Simulation summary

formula  case  method  remark  result
MgF2(110)  reaction Mg* + 2 F* + 2 C2H6(g) → Mg vacancy + Mg(C2H5)2(g) + 2 HF(g) at a top Mg atom (originally bonded to 5 F), 1.58 nm² cell  r2SCAN+rVV10  this method missed its lab check on which materials etch  total reaction energy per atom removed 10.83 eV
hydroxylated anatase TiO2(001), with 4.7 terminal OH per nm²  C atom (in C4H11O3Ti; bonded to 3 H and C; one of 2 alike) of the adsorbed product of the step O-Ti(OEt)3* + H2O → O-Ti(OH)(OEt)2* + EtOH (earlier: Ti(OEt)4 monomer binds at O-H and loses OEt as EtOH), coverage 0.78 per nm²  HSE06 ΔSCF on r2SCAN+rVV10 geometries  not checked against measurements; the real surface's full reconstruction is left out; the product may have lower forms  core-level C 1s binding-energy shift (relative to C bonded to 3 H and C in gaseous Ti(OEt)4) -0.46 eV